First-principles data

Q: What does DFT (LDA) give for In(Sn) in KSnH [P-1, #2] (1 of 12 replaced) (remark: doubtful: it includes the strain energy of another functional's geometry)?
A: The substitution energy is 0.64 eV.

Q: What does BEEF-vdW give for In(Ti) in ordered BaZr0.5Ti0.5O3 [Fm-3m, #225] (1 of 4 replaced)?
A: The substitution energy is 6.64 eV.

Q: What does PET-MAD-S 1.6 (machine-learned potential) give for Sr substituting for Rb in RbF2 [I4/mmm] (1 in 8)?
A: The substitution energy is -6.31 eV.

Task: estimate the DFT (LDA) result for Cu(Pd) (4-fold site) in palladium silicide [P31m, #157] (1 of 18 replaced) (remark: doubtful: it includes the strain energy of another functional's geometry).
Answer: substitution energy 0.89 eV